Simulation summary

SevenNet-0 (machine-learned potential) gives SrCa2O3 (Immm) a shear modulus (Hill average) of 30.53 GPa, a Young's modulus (Hill average) of 81.22 GPa, a Poisson's ratio (Hill average) of 0.330, a longitudinal speed of sound in a polycrystal of 5.722 km/s, a transverse speed of sound in a polycrystal of 2.881 km/s and an elastic Debye temperature of 379.8 K.

PET-OMat-S (machine-learned potential) predicts that tetragonal ordered Ba$_{0.5}$Ca$_{1.5}$Zn (P4mm) has a shear modulus (Hill average) of 13.63 GPa, a Young's modulus (Hill average) of 33.34 GPa, an elastic constant C11 of 41.21 GPa, an elastic constant C12 of 10.34 GPa, an elastic constant C13 of 11.85 GPa and an elastic constant C33 of 31.30 GPa.

GGA-PBEsol gives rhombohedral ordered PtGeTe$_{0.75}$S$_{0.25}$ (R3) a shear modulus (Hill average) of 68.92 GPa, a Young's modulus (Hill average) of 175.7 GPa, a highest zone-centre vibration of the computed cell of 274.9 cm⁻¹, an energy of mixing from PtGeTe and PtGeS in the P213 structure of 45.75 meV/atom, a Poisson's ratio (Hill average) of 0.275 and a longitudinal speed of sound in a polycrystal of 4.596 km/s.

PET-OMat-S (machine-learned potential) gives tetragonal ordered Sr$_{0.5}$Ca$_{0.5}$CuSi (P4mm) a shear modulus (Hill average) of 33.28 GPa, a Young's modulus (Hill average) of 81.80 GPa, an elastic constant C11 of 116.6 GPa, an elastic constant C12 of 12.83 GPa, an elastic constant C13 of 35.79 GPa and an elastic constant C33 of 60.82 GPa.

PET-OMAD-S (machine-learned potential) predicts that orthorhombic STe$_5$Zn$_6$ (C222) has a shear modulus (Hill average) of 24.39 GPa, a Young's modulus (Hill average) of 63.33 GPa, a Poisson's ratio (Hill average) of 0.298, a longitudinal speed of sound in a polycrystal of 3.902 km/s, a transverse speed of sound in a polycrystal of 2.092 km/s and an elastic Debye temperature of 233.6 K.

MACE-MPA-0 (machine-learned potential) gives trigonal C$_3$HfNb$_2$ (P-3m1) a shear modulus (Hill average) of 78.86 GPa, a Young's modulus (Hill average) of 217.5 GPa, a Poisson's ratio (Hill average) of 0.379, a longitudinal speed of sound in a polycrystal of 7.023 km/s, a transverse speed of sound in a polycrystal of 3.101 km/s and an elastic Debye temperature of 437.5 K.

PET-OMAD-S (machine-learned potential) gives monoclinic ordered Ga$_{0.5}$Al$_{1.5}$AsBi (Cm) a shear modulus (Hill average) of 24.11 GPa, a Young's modulus (Hill average) of 62.64 GPa, a highest zone-centre vibration of the computed cell of 338.6 cm⁻¹, a Poisson's ratio (Hill average) of 0.299, a longitudinal speed of sound in a polycrystal of 3.904 km/s and a transverse speed of sound in a polycrystal of 2.091 km/s.

PET-OMat-S (machine-learned potential) gives trigonal IrNaSe$_2$ (P-3m1) a shear modulus (Hill average) of 32.43 GPa, a Young's modulus (Hill average) of 82.37 GPa, an elastic constant C11 of 141.9 GPa, an elastic constant C12 of 42.24 GPa, an elastic constant C13 of 32.21 GPa and an elastic constant C33 of 71.79 GPa.

SevenNet-l3i5 (machine-learned potential) predicts that rhombohedral AsCuSeSn (R3m) has a shear modulus (Hill average) of 16.71 GPa, a Young's modulus (Hill average) of 45.32 GPa, an elastic constant C11 of 80.74 GPa, an elastic constant C12 of 41.28 GPa, an elastic constant C13 of 34.18 GPa and an elastic constant C33 of 91.74 GPa.

PET-OMAD-S (machine-learned potential) gives cubic CuHfInPt (F-43m) a shear modulus (Hill average) of 38.26 GPa, a Young's modulus (Hill average) of 106.0 GPa, an elastic constant C11 of 172.9 GPa, an elastic constant C12 of 144.3 GPa, an elastic constant C44 of 72.05 GPa and a Poisson's ratio (Hill average) of 0.385.

GGA-PBEsol gives monoclinic ordered Sc$_{0.25}$In$_{0.25}$Al$_{0.5}$N (P2/m) a shear modulus (Hill average) of 146.5 GPa, a Young's modulus (Hill average) of 360.7 GPa, a Poisson's ratio (Hill average) of 0.231, a longitudinal speed of sound in a polycrystal of 8.681 km/s and a transverse speed of sound in a polycrystal of 5.137 km/s.

SevenNet-l3i5 (machine-learned potential) predicts that Cs3KLi4O4 (P1) has a shear modulus (Hill average) of 5.14 GPa, a Young's modulus (Hill average) of 13.87 GPa, a Poisson's ratio (Hill average) of 0.349, a longitudinal speed of sound in a polycrystal of 2.794 km/s, a transverse speed of sound in a polycrystal of 1.345 km/s and an elastic Debye temperature of 152.3 K.

PET-OMat-S+D3(BJ) (machine-learned potential) predicts that orthorhombic ordered Mg$_{0.5}$Zn$_{0.5}$Se (Pmn2$_1$) has a shear modulus (Hill average) of 19.03 GPa, a Young's modulus (Hill average) of 49.25 GPa, a Poisson's ratio (Hill average) of 0.294, a longitudinal speed of sound in a polycrystal of 3.932 km/s, a transverse speed of sound in a polycrystal of 2.123 km/s and an elastic Debye temperature of 243.4 K.

PET-OMAD-S (machine-learned potential) gives hexagonal Ag$_5$Ti (P-62m) a shear modulus (Hill average) of 43.95 GPa, a Young's modulus (Hill average) of 117.7 GPa, an elastic constant C11 of 191.5 GPa, an elastic constant C12 of 102.2 GPa, an elastic constant C13 of 76.10 GPa and an elastic constant C33 of 207.2 GPa.

PET-OMat-S (machine-learned potential) predicts that tetragonal AgInMg$_2$Se$_4$ (I-42m) has a shear modulus (Hill average) of 14.39 GPa, a Young's modulus (Hill average) of 38.93 GPa, an elastic constant C11 of 56.90 GPa, an elastic constant C12 of 39.52 GPa, an elastic constant C13 of 37.90 GPa and an elastic constant C33 of 51.95 GPa.

GGA-PBEsol gives MgPbCdSnTe4 (P2/m) a shear modulus (Hill average) of 22.09 GPa, a Young's modulus (Hill average) of 57.62 GPa, a highest zone-centre vibration of the computed cell of 178.4 cm⁻¹, an energy of mixing from Pb2CdSnTe4 and Mg2CdSnTe4 in the P2/m structure of 6.898 meV/atom, a Poisson's ratio (Hill average) of 0.304 and a longitudinal speed of sound in a polycrystal of 3.381 km/s.

MACE-MPA-0 (machine-learned potential) gives tetragonal Co$_4$PdPt$_3$ (I4/mmm) a shear modulus (Hill average) of 104.8 GPa, a Young's modulus (Hill average) of 271.7 GPa, a highest zone-centre vibration of the computed cell of 223.2 cm⁻¹, a Poisson's ratio (Hill average) of 0.296, a longitudinal speed of sound in a polycrystal of 5.030 km/s and a transverse speed of sound in a polycrystal of 2.710 km/s.

MACE-MPA-0 (machine-learned potential) gives trigonal HfNSTi (P-3m1) a shear modulus (Hill average) of 91.67 GPa, a Young's modulus (Hill average) of 232.0 GPa, an elastic constant C11 of 281.3 GPa, an elastic constant C12 of 103.6 GPa, an elastic constant C13 of 113.2 GPa and an elastic constant C33 of 262.9 GPa.

PET-OMAD-S (machine-learned potential) predicts that pyrite IrO$_2$ has a shear modulus (Hill average) of 152.9 GPa, a Young's modulus (Hill average) of 394.6 GPa, an elastic constant C11 of 478.3 GPa, an elastic constant C12 of 231.4 GPa, an elastic constant C44 of 176.4 GPa and a Poisson's ratio (Hill average) of 0.290.

SevenNet-0 (machine-learned potential) gives trigonal AgLaSSe (P3m1) a shear modulus (Hill average) of 15.18 GPa, a Young's modulus (Hill average) of 41.29 GPa, an elastic constant C11 of 81.78 GPa, an elastic constant C12 of 37.22 GPa, an elastic constant C13 of 33.14 GPa and an elastic constant C33 of 71.95 GPa.

PET-MAD-S 1.6 (machine-learned potential) predicts that monoclinic GeLi$_2$S$_2$Se$_2$Th (P2/m) has a shear modulus (Hill average) of 27.28 GPa, a Young's modulus (Hill average) of 67.32 GPa, a highest zone-centre vibration of the computed cell of 322.1 cm⁻¹, a Poisson's ratio (Hill average) of 0.234, a longitudinal speed of sound in a polycrystal of 3.944 km/s and a transverse speed of sound in a polycrystal of 2.325 km/s.

PET-OMat-S (machine-learned potential) predicts that tetragonal Au$_4$ScY$_3$ (P4/mmm) has a shear modulus (Hill average) of 24.92 GPa, a Young's modulus (Hill average) of 68.16 GPa, an elastic constant C11 of 107.2 GPa, an elastic constant C12 of 72.91 GPa, an elastic constant C13 of 74.34 GPa and an elastic constant C33 of 114.4 GPa.

MACE-MPA-0 (machine-learned potential) gives BAl3P3As (Pm) a shear modulus (Hill average) of 36.48 GPa, a Young's modulus (Hill average) of 95.83 GPa, a Poisson's ratio (Hill average) of 0.313, a Vickers hardness (empirical estimate) of 5.509 GPa, a longitudinal speed of sound in a polycrystal of 6.928 km/s and a transverse speed of sound in a polycrystal of 3.612 km/s.

rVV10 gives TlGaO2Cl2 (C2/c) a shear modulus (Hill average) of 18.77 GPa, a Young's modulus (Hill average) of 47.98 GPa, a highest zone-centre vibration of the computed cell of 635.7 cm⁻¹, an energy of mixing from TlOCl and GaOCl in the Pmmn structure of 14.23 meV/atom and a Poisson's ratio (Hill average) of 0.279.

GGA-PBEsol predicts that rhombohedral ordered AgIn$_{0.5}$Ga$_{0.5}$O$_2$ (R-3m) (1/1 superlattice) has a shear modulus (Hill average) of 36.39 GPa, a Young's modulus (Hill average) of 100.2 GPa, an elastic constant C11 of 187.2 GPa, an elastic constant C12 of 84.66 GPa, an elastic constant C13 of 89.42 GPa and an elastic constant C33 of 377.0 GPa.

MACE-MPA-0 (machine-learned potential) predicts that tetragonal InZn$_2$Zr (I-4m2) has a shear modulus (Hill average) of 20.36 GPa, a Young's modulus (Hill average) of 56.22 GPa, an elastic constant C11 of 104.7 GPa, an elastic constant C12 of 101.2 GPa, an elastic constant C13 of 50.35 GPa and an elastic constant C33 of 104.7 GPa.

PET-OMat-S (machine-learned potential) predicts that tetragonal Co$_2$P$_2$Y (I4/mmm) has a shear modulus (Hill average) of 96.15 GPa, a Young's modulus (Hill average) of 238.1 GPa, an elastic constant C11 of 279.8 GPa, an elastic constant C12 of 77.62 GPa, an elastic constant C13 of 102.0 GPa and an elastic constant C33 of 239.9 GPa.

PET-OMat-S+D3(BJ) (machine-learned potential) predicts that orthorhombic In$_3$N$_7$Sc$_4$ (Immm) has a shear modulus (Hill average) of 115.8 GPa, a Young's modulus (Hill average) of 287.4 GPa, a Poisson's ratio (Hill average) of 0.241, a longitudinal speed of sound in a polycrystal of 7.381 km/s, a transverse speed of sound in a polycrystal of 4.313 km/s and an elastic Debye temperature of 624.5 K.

HSE gives monoclinic ordered Sn$_{0.25}$Si$_{0.375}$Ge$_{0.375}$ (Pm) a shear modulus (Hill average) of 49.18 GPa, a Young's modulus (Hill average) of 119.5 GPa, a highest zone-centre vibration of the computed cell of 389.0 cm⁻¹, an energy of mixing from SnGe3 and SnSi3 in the R3m structure of 19.21 meV/atom, a Poisson's ratio (Hill average) of 0.215 and a Vickers hardness (empirical estimate) of 7.426 GPa.

MACE-MPA-0 (machine-learned potential) predicts that TiNb2CN2 (I4/mmm) has a shear modulus (Hill average) of 95.82 GPa, a Young's modulus (Hill average) of 258.5 GPa, an elastic constant C11 of 476.3 GPa, an elastic constant C12 of 297.4 GPa, an elastic constant C13 of 147.1 GPa and an elastic constant C33 of 456.2 GPa.

MACE-MPA-0 (machine-learned potential) predicts that monoclinic CaRb$_2$S$_4$Th (P2/m) has a shear modulus (Hill average) of 20.31 GPa, a Young's modulus (Hill average) of 50.96 GPa, a Poisson's ratio (Hill average) of 0.255, a longitudinal speed of sound in a polycrystal of 3.946 km/s, a transverse speed of sound in a polycrystal of 2.264 km/s and an elastic Debye temperature of 241.2 K.

PET-OMat-S (machine-learned potential) predicts that tetragonal Al$_5$Ni$_4$Ti (P4/mmm) has a shear modulus (Hill average) of 75.04 GPa, a Young's modulus (Hill average) of 191.9 GPa, an elastic constant C11 of 201.8 GPa, an elastic constant C12 of 106.3 GPa, an elastic constant C13 of 122.8 GPa and an elastic constant C33 of 193.7 GPa.